According to AM05, Na2LiPSe4 (space group I-4, no. 82) has an electron effective mass m* of 0.84 m₀.
According to r2SCAN+D3(BJ), HfSn2PtSe8 (space group Cm) has an electron effective mass m* of 0.52 m₀.
According to PBEsol+SOC, TiMnPtAl (space group F-43m, no. 216) (remark: doubtful: the gap is so narrow that the bands may be inverted) has an electron effective mass m* of 0.80 m₀.
At the DFT-r2SCAN level, Cd4Se3Te (space group Cm) shows an electron effective mass m* of 0.09 m₀.
At the DFT-HSE06 level, K2LiGaP2 (space group Ibam, no. 72) (remark: doubtful) shows an electron effective mass m* of 0.79 m₀.
According to BEEF-vdW, FrNa2Li3P2 (space group R-3m) has an electron effective mass m* of 0.17 m₀.
According to SCAN, Ca3NbVO8 (space group Cm, no. 8) (remark: doubtful) has an electron effective mass m* of 4.20 m₀.
At the DFT-PBEsol level, Ba3SiGe2O9 (space group R-3m) shows an electron effective mass m* of 0.33 m₀.